[HSE06 ΔSCF on r2SCAN+rVV10 geometries] bare, unpassivated (10-10) AlN, Sn atom (in C4H12N2Sn; bonded to 2 N, and to N of the surface) of reacted Sn(NMe2)4 (split into C4H12N2Sn (on Al and N), C2H6N (on Al and N) and C2H6N (on Al)), adsorption density 0.59 nm⁻² (remark: its lab check passed, but had no case like this; its calibration, in a metal, may not carry over; other products may be lower): core-level Sn 3d5/2 binding energy (from the vacuum level of the adsorbate-free surface, calibrated to one measured line) = 490.23 eV